With LAK, we obtain for AuCl3 (space group P21/c) an energy of formation of -0.52 eV per atom. In experiments on it, the formation enthalpy is -115.1 kJ/mol (298 K).
With r2SCAN+D3, we obtain for tetragonal CeC2 a spin moment of Ce of 0.70 μB. Measurements on it find an ordered moment of 1.74 μB (tetragonal, for Ce, 4.2 K).
Calculations on V2AlC MAX phase (space group P63/mmc) with PBE0 (remark: without LO-TO splitting) yield a top optical phonon of 721 cm⁻¹.
With r²SCAN, we obtain for rock salt VN an energy of formation of -1.24 eV per atom. When it is measured, the formation enthalpy is -218 kJ/mol (face centred cubic).